Computed values

| compound | space group | system | theory | calculated band gap [eV] |
|---|---|---|---|---|
| Ag$_{5}$Au$_{2}$ | C2/m | - | SCAN+rVV10 | 0.00 |
| GeMg$_{4}$O$_{5}$ | I4/mmm | at 15 GPa | r²SCAN | 0.00 |
| AuCuRb$_{2}$Te$_{2}$ | C2/m | - | GGA-PBEsol | 1.25 |
| O$_{9}$PbSi$_{4}$ | P$\bar{6}$c2 | - | evGW@r2SCAN | 5.62 |